DFT results

crystal & symmetry & functional & atomic volume [Å³ per atom] \\
\hline
Cu$_2$CdGeS$_2$Te$_2$ & C2 & SOGGA & 23.0 \\